DFT results

Within HSE06, C4 Ca1 N4 S4 Sr1 (C2) is found to have a ⟨d⟩ from the Sr site to its 8 NNs of 2.934 Å.